With DFT-r2SCAN, we obtain for the (100) surface of CsCl-type LiHg [Pm-3m] (ending in Li over Hg) an E_vac − E_F of 2.83 eV.

With DFT-r2SCAN, we obtain for the (110) surface plane of scandium titanium nitride ScTi₂N [Cmmm] (top layer Ti, then N) an E_vac − E_F of 3.11 eV.

With DFT-r2SCAN, we obtain for the (011̄1) surface plane of hafnium aluminum carbide HfAl₄C₄ [P3̄m1] (top layer Al, then Al, HfC₂, Al, Al and C) an E_vac − E_F of 3.92 eV.

Calculations on the (110) surface plane of Mg₂Rh₅GeB₂ [P4/mbm] (top layer B, then 2 Rh (out of MgRh₂) and 2 Ge) with DFT-r2SCAN yield an E_vac − E_F of 5.03 eV.

With DFT-r2SCAN, we obtain for the (100) surface of La3Ni2Ge4 [C2/m] (ending in La over Ge and Ni) an E_vac − E_F of 2.45 eV.

Calculations on the (0001) surface of ScMn6Sn6 [P6/mmm] (ending in Sn over 3 Mn) with DFT-r2SCAN yield an E_vac − E_F of 4.69 eV.

With DFT-r2SCAN, we obtain for the (0001) surface plane of BaMgAu₂Zn₂ intermetallic [P3̄m1] (top layer AuZn, then Mg) an E_vac − E_F of 4.56 eV.

Calculations on the (101̄0) surface plane of CaNiAl₉ intermetallic [P6₃/mmc] (top layer a half-occupied layer of Ca, then Al) with DFT-r2SCAN yield an E_vac − E_F of 3.20 eV.

Calculations on the (101) surface plane of praseodymium rhodium germanide PrRh₂Ge₂ [I4/mmm] (top layer Pr, then Rh) with DFT-r2SCAN yield an E_vac − E_F of 2.42 eV.

Calculations on the (001) surface plane of magnesium boride MgB₄ [Pnma] (top layer 2 B, then MgB₂) with DFT-r2SCAN yield an E_vac − E_F of 4.54 eV.

Calculations on the (100) surface of RhAu2Zn3 [P4/mmm] (ending in half a plane of Zn over RhAu2) with DFT-r2SCAN yield an E_vac − E_F of 4.41 eV.

With DFT-r2SCAN, we obtain for the (10-10) surface of MnAl2Si [P63/mmc] (ending in half a plane of Si over MnAl2) an E_vac − E_F of 4.53 eV.